We ran PBEsol on wurtzite-derived BeSiN2 (biaxial ε∥ = -0.75%, (001) plane) and found that its hole mass (harmonic mean over directions) is 1.023 m_e, its energy relative to the unstrained cell is 1.812 meV/atom and its mean in-plane stress, positive in tension is -4.503 GPa.